First-principles data

Within HSE06, wurtzite Al0.75Sc0.25N with Ga on 25% of the cation sites (stress-free, one quasi-random Al24Sc12Ga12N48 cell) (remark: not checked against measurements) is found to have a lattice parameter a of 3.235 angstrom and a cell length c of 5.078 angstrom. the surface reaction Ti(NH3)I_ads → TiI_ads + NH3_ads at the N/Ti-terminated (100) surface of TiN was studied in harmonic transition-state theory on r2SCAN+rVV10//rev-vdW-DF2 (remark: the same calculation in rev-vdW-DF2 missed its lab check on barriers), where its log₁₀ of the forward rate constant kf (s⁻¹) at 200 °C equals 7.8, its log₁₀ of the forward rate constant kf (s⁻¹) at 300 °C equals 8.6, its log₁₀ of the forward rate constant kf (s⁻¹) at 400 °C equals 9.2 and its base-10 logarithm of the per-site reverse rate constant in s⁻¹ at 300 °C and unit coverages equals 11.3. Within PBEsol (partly with r2SCAN force constants) + T-matrix and Boltzmann transport, the H_{As} defect in zinc-blende AlAs (#216) (charge state 0, off-center H resembling a vacancy-interstitial pair, defect density 1e20 cm⁻³) (remark: the same calculation in r2SCAN missed its lab check) is found to have a relative reduction in κph (300 K) of 69 % and an increase in inverse thermal conductivity at 300 K of 32 m K/kW. CH3N(CH2)NH2 adsorbed on Cu(111) was studied in rev-vdW-DF2, where its d_min(C–Cu), adsorbate C to surface Cu equals 2.01 angstrom, its d_min(N–Cu), adsorbate N to surface Cu equals 2.10 angstrom, its longest carbon-nitrogen bond length in the adsorbate equals 1.48 angstrom and its N–N bond length in the adsorbate equals 1.45 angstrom. the gas-phase ligand exchange Ti(CH3)Cl3 + BH3 → TiHCl3 + BH2CH3 was studied in r2SCAN-D4//ωB97X-D3(BJ) (remark: not checked against measurements; the saddle lies below the separated products; part of the path wasn't followed, so the barrier may be higher), where its activation enthalpy ΔH‡ at 298 K relative to separated reactants (singlet pathway) equals -0.3 kJ/mol. Within r2SCAN+rVV10, the etch step *Ga + *OH + HF(g) → *Ga-F + H2O(g) (HF turning OH into H2O) on hydroxylated β-Ga2O3(010), with 5.8 terminal OH and 5.8 bridging OH per nm² (periodic slab with a lateral area of 1.37 nm²) (remark: not checked against measurements; a better way to the gas may need less) is found to have an effective barrier (largest energy rise from an earlier to a later state along the pathway, including desorption) of 1.21 eV. Cu solute at the Σ3 (112)[1-10] STGB in fcc Rh (A = 0.71 nm² per solute) was studied in r²SCAN (remark: not checked against measurements), where its surface binding energy of the solute relative to a substitutional site in bulk Rh, negative for binding, at the most stable site on either fracture surface equals -0.60 eV. Within r2SCAN+rVV10, an unsupported (011) nanosheet comprising 8 cationic layers of orthorhombic Pca21-ZrO2 (polar c axis, F⁻ adsorption on the positive face and F-for-O substitution on the negative face, 1 of each per 38 Å² surface cell) (remark: not checked against measurements) is found to have a mean metal–ligand bond distance ⟨d⟩ in metal layer 7 numbered from the positive polar face of 2.150 angstrom and a mean metal–ligand bond distance ⟨d⟩ in metal layer 8 numbered from the positive polar face of 2.088 angstrom. the loss of one F atom from adsorbed SiF2(CH3)2 to the W(110) surface, leaving SiF(CH3)2* and F* was studied in harmonic transition-state theory on RPBE//rev-vdW-DF2 (remark: DFT didn't follow the whole path; the reactant is unbound in this method, so this means little), where its log₁₀ of the forward rate constant kf (s⁻¹) at 200 °C equals 6.0, its log₁₀ of the forward rate constant kf (s⁻¹) at 300 °C equals 7.1 and its log₁₀ of the forward rate constant kf (s⁻¹) at 400 °C equals 7.8. An O atom (bonded to 2 In and 2 Zn; 2.68 Å from the defect) at an O vacancy holding one H (charge -1; as H on metal; the missing O was bonded to 1 In, 1 Ga and 1 Zn; nearest metals Ga at 1.8 Å, Zn at 2.1 Å, In at 2.3 Å, Zn at 2.9 Å and Zn at 3.2 Å) in amorphous InGaZnO4 with a low mass density of 5.24 g cm⁻³ was studied in r²SCAN (remark: such values missed their lab check; a learned potential made the glass; it may ionize in a larger cell; metals trap two of the electrons, and in HSE06 such forms are almost never as stable as charge +1), where its ¹⁷O quadrupole coupling C_Q (eQV_zz/h) equals 2.38 MHz and its quadrupolar asymmetry parameter ηQ equals 0.88. the gas-phase dissociative ionization e⁻ + ZnMeBr → ZnMe + Br⁺ + 2 e⁻ was studied in ωB97M-V//ωB97X-D3(BJ) (remark: not checked against measurements), where its thermochemical reaction threshold ΔE(0 K) equals 15.78 eV. an extra O atom at an interstitial site in a stack of amorphous HfO2 between TiN(001) electrodes (at interface 1, 1.7 Å away from the last atomic plane of the electrode, 8.6×10¹³ cm⁻²) was studied in HSE06 (remark: one site in one model; the defect moves or rebonds away from this site), where its Bader electrons gained by the electrode from the defect equals -0.96 and its Q_Bader(O) equals -1.30 e.